Within r²SCAN, Hf(Zr)–O(i) in monoclinic ZrO2 (charge +2, C1 symmetry, local vibrational mode: the only one) (remark: its lab check passed, but had no case like this; may lie within the host's longitudinal optical band) is found to have a Δω_harm (¹⁶O → ¹⁸O at the defect O) of -22.9 cm-1.

Within PBE0-D3(BJ)//ωB97X-D3(BJ), electron ionization of gaseous Ir(CO)(NO) with neutral loss of Ir(CO) to leave NO⁺ and 2 free electrons (remark: not checked against measurements) is found to have a reaction threshold energy from thermochemistry at 0 K of 12.16 eV.

Within DD-PBE0 on HSE06 geometries, the point defect N(O) in wurtzite ZnO (P63mc, hexagonal) (charge +2, spin 1/2, about Cs symmetry, nucleus: Zn with 4 O at 1.92 to 2.00 Å, 2.68 Å from the atom with the most spin) (remark: this charge is never the stable one) is found to have a CQ(⁶⁷Zn) of 27.2 MHz and a ∫(ρ↑ − ρ↓) dV over the atom's Voronoi cell of 0.002 electrons.

Within r2SCAN+rVV10, the reaction Si-N + H2O → Si-OH + H-N of one molecule with one Si-N bond in Si52N56H16 supercell representing Si-rich amorphous SiN:H with 13 at% H (Si bonded to 3 N and 1 Si is attacked and N bonded to 3 Si leaves, its back bonds at 103° and 113° to the one 1.78 Å bond chosen for a low TS) (remark: not checked against measurements; the glass is a bond-switching model) is found to have an energy of the pre-reaction complex relative to the gas-phase molecule and the bare glass of -0.63 eV.

Within r²SCAN, an O atom (bonded to 1 In, 1 Ga and 1 Zn; 3.40 Å from the defect) at an O vacancy (charge 0; the missing O was bonded to 2 In and 1 Zn; nearest metals In at 1.8 Å, Zn at 2.1 Å, In at 2.5 Å, Ga at 3.1 Å and Ga at 3.6 Å) in amorphous InGaZnO4 of low density (5.24 g/cm³) (remark: such values missed their lab check; a learned potential made the glass) is found to have a ¹⁷O C_Q of -4.02 MHz and a quadrupolar asymmetry of 0.73.

Within HSE06 on r2SCAN geometries, a Ga atom (bonded to 4 O at 1.81 to 1.88 Å) in a-InGaO (In:Ga = 1:1) (defect-free quenched configuration #4) (remark: such values missed their lab check; a learned potential made the glass) is found to have a NQCC C_Q for Ga-71 of 23.3 MHz.

Within B2GP-PLYP-D3(BJ)//ωB97X-D3(BJ), the gas-phase dissociative ionization e⁻ + Zr(NEt2)2 → Zr(NEt2)⁺ (rearranged) + NEt2 + 2 e⁻ (remark: not checked against measurements; a ground state's spin is unsure) is found to have a reaction threshold energy from thermochemistry at 0 K of 9.36 eV.

gaseous GaHF⁺ (singlet, cation of: fluorohydridogallium) was studied in ωB97X-D3(BJ), where its Ga-H internuclear distance equals 1.507 Å, its Ga-F internuclear distance equals 1.672 Å and its F–Ga–H interatomic angle equals 180 degrees.

Within scalar-relativistic r2SCAN, the isolated neutral Li–Mg diatomic system (stationary Li atom bombarded by Mg at the stated lab energy, classical treatment, repulsive wall only, lowest state found) (remark: not checked against measurements) is found to have a nuclear stopping cross section per target atom at a projectile energy of 450 eV of 203 eV Å², a nuclear stopping cross section per target atom at a projectile energy of 1351 eV of 276 eV Å², a nuclear stopping cross section per target atom at a projectile energy of 4502 eV of 286 eV Å² and a nuclear stopping cross section per target atom at a projectile energy of 13506 eV of 260 eV Å².

Within PBE0-D3(BJ)//ωB97X-D3(BJ), the gas-phase dissociative ionization e⁻ + BCl2(OH2) → BCl2⁺ + H2O + 2 e⁻ (remark: not checked against measurements) is found to have a reaction threshold energy from thermochemistry at 0 K of 7.82 eV.

Within r²SCAN, As(C)–Mg(C) in diamond (C) (most stable configuration of each charge state) is found to have a (-/0) acceptor level above the valence band of 2.78 eV, a pressure coefficient of the (0/-1) charge transition level with respect to the valence band edge of 7 meV/GPa and a rate of change with pressure of EC − ET for the (0/-1) level of -2 meV/GPa.

Within r2SCAN ΔSCF on HSE06 geometries, an O atom (bonded to 2 In at 1.97 to 2.01 Å and 1 Zn at 1.98 Å; 3.7 Å from the defect's centre; 1.0 Å into the amorphous InGaZnO4 from the interface) at an O vacancy with added H (charge +2; spin moment 1 μB; 1.4 Å into the amorphous InGaZnO4 from the interface) in a stack of amorphous InGaZnO4 with an amorphous SiO2 overlayer (remark: atoms' shifts narrowly missed their lab check; one small model of the interface; the mean of any spin-split line; includes a wider rearrangement of the stack; atoms move off their sites; the passivant doesn't stay bonded at the defect) is found to have an O 1s binding energy shift relative to the average inside the defect-free amorphous InGaZnO4 of 0.21 eV.